Calculated properties

BaWO4 [P21/m], sulfur dopant on an oxygen site (site 2 of 3), 1 out of 16
functional: v2-sregTM
calculated width of the largest electronic gap close to E_F: 2.603 eV
calculated E_LUMO − E_HOMO: 2.603 eV

Sc3Pt2Au [P4/mmm], neutral Pt-on-Au antisite, 24-atom cell
functional: r2SCAN meta-GGA
average nearest-neighbor outward relaxation at the defect site: -0.042 Å
maximum displacement of a host atom from its unrelaxed position: 0.043 Å

LaFe [R-3m]
functional: MACE-MPA-0 (machine-learned potential)
E_form: 0.0 eV atom⁻¹

(11-20) CoPt2Ni3 surface [P3m1], film thickness 5.3 Å
functional: DFT (PBEsol)
γ_surf: 2.4 J m⁻²

(010) Ni3Sn2Sb2 surface [Cm], film thickness 6.0 Å
functional: r2SCAN+rVV10
γ_surf: 1.2 J m⁻²

NbRh [P4/mmm], lead dopant on a niobium site, 1 out of 16
functional: DFT (PBEsol)
remark: doubtful
energy of substitution: 1.0 eV

Rb5Cl4I [C2/m], (100) surface, 20.5 Å film
functional: HSE06 hybrid DFT
average nearest-neighbor distance: 3.285 Å
vertical distance between the film's topmost and bottommost nuclei: 19.78 Å
minimum distance between any two atoms: 3.090 Å

(10-10) Ca3RhGa3Ge2 surface [P-62m], film thickness 5.9 Å
functional: optB88-vdW
remark: doubtful: it includes the strain energy of another functional's geometry
γ_surf: 1.1 J m⁻²